| compound | symmetry | functional | imaginary part of the interband dielectric function at 0.5 eV | imaginary part of the interband dielectric function at 0.75 eV | imaginary part of the interband dielectric function at 1 eV | imaginary part of the interband dielectric function at 1.25 eV | imaginary part of the interband dielectric function at 1.5 eV | imaginary part of the interband dielectric function at 2 eV |
|---|---|---|---|---|---|---|---|---|
| Ni3PtGe4 | Pm | DFT-r2SCAN | 52 | 27 | 22 | 24 | 24 | 23 |